Task: estimate the r2SCAN+rVV10 result for PbZr3O2 [C2/m].
Answer: formation energy -1.97 eV per atom

Task: estimate the r²SCAN result for Hf4W7Tc3Zn2 [P4/mmm].
Answer: formation energy -0.20 eV per atom

Task: estimate the r²SCAN result for MnCo3Ni4Ge4 [P-3m1].
Answer: formation energy -0.18 eV per atom

Task: estimate the r²SCAN result for BaNiC [I4/mmm].
Answer: formation energy 0.01 eV per atom

Q: What does r2SCAN+rVV10 give for Sc2SbS5 [C2/m]?
A: The formation energy is -1.43 eV per atom.

Task: estimate the r2SCAN+rVV10 result for CoIr2S5 [P6_3/mmc].
Answer: formation energy -0.41 eV per atom

Q: What does r²SCAN give for NbMn [Pm-3m]?
A: The formation energy is 0.02 eV per atom.

Task: estimate the r²SCAN result for Ra2SiO4 [C2/m].
Answer: formation energy -3.09 eV per atom

Task: estimate the r2SCAN+rVV10 result for Ni3Ga2Sb4 [C2/m].
Answer: formation energy -0.24 eV per atom

Task: estimate the r2SCAN+rVV10 result for Ti3Nb3CdGa [R3].
Answer: formation energy -0.12 eV per atom

Q: What does vdW-DF3-opt2 give for Sb3Te2S [P-3m1]?
A: The formation energy is -0.15 eV per atom.

Q: What does r2SCAN+rVV10 give for TlGeSe3 [Cc]?
A: The formation energy is -0.36 eV per atom.

Task: estimate the r²SCAN result for ZrMo2N4 [P2_12_12_1].
Answer: formation energy -1.14 eV per atom

Q: What does r²SCAN give for AlGe [P-3m1]?
A: The formation energy is 0.28 eV per atom.

Task: estimate the r²SCAN result for Cu2Cd2O5 [Pna2_1].
Answer: formation energy -0.96 eV per atom

Task: estimate the r2SCAN+rVV10 result for MgSiO2(CO3) [C2].
Answer: formation energy -2.48 eV per atom

Task: estimate the r2SCAN+U+rVV10 result for AgMnSbO4F2 [P-1].
Answer: formation energy -1.74 eV per atom

Q: What does r²SCAN give for Mo15S19 [P6_3/m]?
A: The formation energy is -0.75 eV per atom.

Q: What does r²SCAN give for AgTaS3 [Pnma]?
A: The formation energy is -0.76 eV per atom.

Task: estimate the r2SCAN+rVV10 result for ZnCr2ZrSe6 [Cm].
Answer: formation energy -0.98 eV per atom

Q: What does r²SCAN give for CmCo3B2 [P6/mmm]?
A: The formation energy is -0.33 eV per atom.

Task: estimate the r2SCAN+rVV10 result for PtGa2SiS6 [Pmn2_1].
Answer: formation energy -0.69 eV per atom

Task: estimate the HSE06+D3 result for ZrN2O5 [P-1].
Answer: formation energy -1.39 eV per atom

Task: estimate the r²SCAN result for Ti6Mn5Ir [Immm].
Answer: formation energy -0.31 eV per atom

Q: What does r²SCAN give for CrFeGe [Pnma] (spin-paired calculation)?
A: The formation energy is 0.34 eV per atom.

Q: What does r²SCAN give for ScAl35N36 [P3m1]?
A: The formation energy is -1.63 eV per atom.

Task: estimate the r2SCAN+rVV10 result for L11 AgSbTe2.
Answer: formation energy -0.10 eV per atom
In experiments on AgSbTe2 (Fm-3m), the formation enthalpy is -44.5 kJ/mol (298 K, EMF).

Q: What does r²SCAN give for Sc3Co3GaGe2 [P-62m]?
A: The formation energy is -0.62 eV per atom.

Task: estimate the r²SCAN result for BaSiBi [P1].
Answer: formation energy -0.61 eV per atom

Task: estimate the r2SCAN+rVV10 result for Sc2SnS4 [C2/m].
Answer: formation energy -1.70 eV per atom

Q: What does r²SCAN give for YMn4C4 [I4/m]?
A: The formation energy is -0.12 eV per atom.

Q: What does r²SCAN give for SiO [C2221]?
A: The formation energy is -2.20 eV per atom.
When SiO (amorphous) is measured, the formation enthalpy is -445.6 kJ/mol (298 K, recalculated from heats of solution; sublimed and condensed at 900 C, HF solution calorimetry).